| crystal | case | theory | remark | result |
|---|---|---|---|---|
| hydroxylated α-cristobalite SiO₂(101) (single silanols, 4.9 OH/nm²) | O atom (in C13H17HfO; bonded to C and Hf; accepting 2 H bonds from O) of the adsorbed product of the step O-H* + Hf(MeCp)2Me(OMe) → O-Hf(MeCp)2(OMe)* + CH4, adsorbed at a surface density of 0.61 × 10¹⁴ per cm² | HSE06 ΔSCF on r²SCAN+rVV10 geometries | not checked against measurements; the product may have lower forms | core-level O 1s binding-energy shift (relative to O bonded to C and Hf in gaseous Hf(MeCp)2Me(OMe)) 0.70 eV |
| Al₂O₃-on-Al₀.₂₅Ga₀.₇₅N heterostructure with (0001) substrate orientation | O atom (bonded to 2 Al at 1.69 to 1.74 Å with an angle of 130°; 3.0 Å from the defect's centre; 1.2 Å into the amorphous Al2O3 from the interface at the N face (000-1) of Al0.25Ga0.75N) at an O vacancy (charge +2; 3.9 Å into the amorphous Al2O3 from the interface at the N face (000-1) of Al0.25Ga0.75N) in a stack | r²SCAN ΔSCF on HSE06 geometries | atoms' shifts narrowly missed their lab check; one small model of the interface; the glass has partly ordered; includes a wider rearrangement of the stack; atoms move off their sites | core-level O 1s binding-energy shift (relative to the same atom without the defect) -1.30 eV |
| amorphous InGaZnO₄ quenched at 3 K/ps | O atom (neighbours Ga at 1.81 Å (which has 4 O), Ga at 1.84 Å (4 O), In at 2.21 Å (6 O); H at 2.24 Å; 2.24 Å from the defect) at an O vacancy holding two H (charge 0; as two H on metals; the missing O was bonded to 2 In and 1 Zn; nearest metals In at 2.0 Å, In at 2.1 Å, Zn at 2.2 Å, Ga at 2.9 Å and Zn at 3.3 Å) | r²SCAN ΔSCF | not checked against measurements; a learned potential made the glass | core-level O 1s binding-energy shift (relative to its element's mean in the defect-free film) -0.06 eV |
| o-Hf₀.₅Zr₀.₅O₂(100) on a-SiO₂ | O atom (bonded to 2 Hf at 2.09 to 2.10 Å and 1 Zr at 2.21 Å; 0.3 Å from the defect's centre; 5.5 Å into the orthorhombic Hf0.5Zr0.5O2 from the interface) at an O vacancy (charge +2; 5.7 Å into the orthorhombic Hf0.5Zr0.5O2 from the interface) in a stack | HSE06 ΔSCF | atoms' shifts narrowly missed their lab check; one small model of the interface; the alloy is an ordered stand-in; atoms move off their sites; the defect has rebonded away from its first site | core-level O 1s binding-energy shift (relative to the same atom without the defect) 1.16 eV |